First-principles data

Task: estimate the PET-MAD-S 1.6+D3(BJ) (machine-learned potential) result for S₃SnZn [R3c, No. 161].
Answer: formation energy -0.63 eV per atom

Q: What does DFT-PBE give for monoclinic O₂Zr [P2₁/c, No. 14] (remark: doubtful: it includes the strain energy of another functional's geometry)?
A: The formation energy is -3.49 eV per atom.
In experiments on O2Zr (P21/c), the formation enthalpy is -1097.5 kJ/mol, or -3.7915 eV/atom (α, 298 K).

Q: What does SevenNet-l3i5 (machine-learned potential) give for Mg2Zn3CdO6 [Cm]?
A: The formation energy is -1.75 eV per atom.

Q: What does DFT-PBE give for a sheet of Al4InGaSe6?
A: The formation energy is -0.67 eV per atom.

Q: What does PBE+D3(BJ) give for a sheet of Mo3SSe5 [Cm] (1 layer)?
A: The formation energy is -0.63 eV per atom.

Task: estimate the MACE-MPA-0 (machine-learned potential) result for Ge₂O₈SnZr [C222, No. 21].
Answer: formation energy -2.11 eV per atom

Task: estimate the DFT-PBEsol result for BaNiF4 [Cmc21].
Answer: formation energy -2.79 eV per atom

Task: estimate the PET-OMAD-S+D3(BJ) (machine-learned potential) result for Al₂SSe [P3̄m1, No. 164].
Answer: formation energy -0.74 eV per atom

Task: estimate the PET-OMat-S (machine-learned potential) result for Ag₄AlIn₃Te₈ [C2, No. 5].
Answer: formation energy -0.32 eV per atom

Task: estimate the DFT (LDA) result for AlAsInSb [Pm, No. 6].
Answer: formation energy -0.21 eV per atom

Q: What does DFT (r2SCAN) give for AlAsGaSb [I2₁2₁2₁, No. 24] (remark: doubtful: it includes the strain energy of another functional's geometry)?
A: The formation energy is -0.38 eV per atom.

Q: What does PET-OMat-S (machine-learned potential) give for PtRu [P6̄m2, No. 187]?
A: The formation energy is 0.11 eV per atom.

Task: estimate the DFT-PBEsol result for CNbSTa [Imm2, No. 44].
Answer: formation energy -0.75 eV per atom

Q: What does PW91 give for Ge₂Si₃ [C2/m, No. 12] (remark: doubtful: it includes the strain energy of another functional's geometry)?
A: The formation energy is 0.02 eV per atom.

Task: estimate the DFT-PBEsol result for PtAu [R-3m] (remark: doubtful: it includes the strain energy of another functional's geometry).
Answer: formation energy 0.05 eV per atom

Task: estimate the DFT (r2SCAN) result for NbS₄W [Pm, No. 6] (remark: doubtful: it includes the strain energy of another functional's geometry).
Answer: formation energy -1.05 eV per atom

Q: What does PET-OMAD-S (machine-learned potential) give for AsIn₂P [R3m, No. 160]?
A: The formation energy is -0.19 eV per atom.

Q: What does PBE+D3(BJ) give for a two-dimensional structure of Mo₂S₃Te [P2₁/m, No. 11] (1 layer)?
A: The formation energy is -0.71 eV per atom.

Q: What does DFT-PBEsol give for Hf₃O₈Zr [P1, No. 1]?
A: The formation energy is -3.64 eV per atom.

Task: estimate the DFT-PBE result for PtSSe [P2₁/m, No. 11] (remark: doubtful: it includes the strain energy of another functional's geometry).
Answer: formation energy -0.36 eV per atom

Q: What does rev-vdW-DF2 give for MoReSe4 [Cm] (remark: doubtful: it includes the strain energy of another functional's geometry)?
A: The formation energy is -0.37 eV per atom.

Task: estimate the DFT (r2SCAN) result for Au₈GePb₃ [P4̄m2, No. 115].
Answer: formation energy 0.03 eV per atom

Q: What does SevenNet-0 (machine-learned potential) give for Al₅AsN₂P₂ [R3m, No. 160]?
A: The formation energy is -0.60 eV per atom.

Q: What does DFT-PBEsol give for GaNi₂Zn [P4/mmm, No. 123]?
A: The formation energy is -0.36 eV per atom.

Q: What does DFT-PBE give for AlGa₄Sb₅ [Imm2, No. 44]?
A: The formation energy is -0.16 eV per atom.

Q: What does DFT-PBEsol give for Ge₂NiPd [Pmn2₁, No. 31]?
A: The formation energy is -0.40 eV per atom.

Task: estimate the r2SCAN+rVV10 result for a sheet of TaSn3Se8 [C2/m] (1 layer) (remark: doubtful: it includes the strain energy of another functional's geometry).
Answer: formation energy -0.46 eV per atom

Q: What does DFT-PBEsol give for PtSn₄ [Ccce, No. 68] (remark: doubtful: it includes the strain energy of another functional's geometry)?
A: The formation energy is -0.31 eV per atom.

Q: What does PET-MAD-S 1.6 (machine-learned potential) give for a two-dimensional structure of MoTe₄Ti [C2/m, No. 12] (1 layer) (remark: doubtful: it includes the strain energy of another functional's geometry)?
A: The formation energy is -0.48 eV per atom.

Task: estimate the PET-OMat-S (machine-learned potential) result for Sc3In3Y2N8 [Pm].
Answer: formation energy -1.04 eV per atom

Task: estimate the DFT (r2SCAN) result for In4Sb3As [P-43m] (remark: doubtful: it includes the strain energy of another functional's geometry).
Answer: formation energy -0.27 eV per atom

Q: What does DFT-PBEsol give for Cu₂Y [Imma, No. 74]?
A: The formation energy is -0.25 eV per atom.